Calculated properties

With r2SCAN, we obtain for H_i in low-density a-InGaZnO<sub>4</sub> (ρ = 4.75 g/cm³) (168-atom sample no. 1) (remark: a learned potential made the glass; not checked against measurements; the RPA puts such levels lower in energy) a charge transition level ε(+1/-1) below the CBM using the lowest-energy site of each charge state (-1 state restricted to the hydride) of -0.57 eV and an E<sub>C</sub> − ε(+1/-1) with each charge state at its lowest-energy site of -0.35 eV.
Calculations on a defect pair of interstitial hydrogen and a substitutional tin impurity at the silicon site in alpha-quartz SiO<sub>2</sub> (charge 0, spin 1/2, about C1 symmetry) with r²SCAN on HSE06 geometries yield a sum of H atomic spin populations of 0.00 electrons, a sum of O atomic spin populations of 0.51 electrons, a sum of Si atomic spin populations of 0.01 electrons and a sum of Sn atomic spin populations of 0.48 electrons.